Calculations on a free-standing rutile (P42/mnm) GeO₂(110) slab with 4 cation layers ((2×1) surface cell of 36 Å², 2 HCl adsorbed per side) with r2SCAN+rVV10 (remark: not checked against measurements) yield a mean bond length in cation layer 1 (counted from the surface, mean of both faces) of 1.929 Å and a mean bond length in cation layer 2 (counted from the surface, mean of both faces) of 1.887 Å.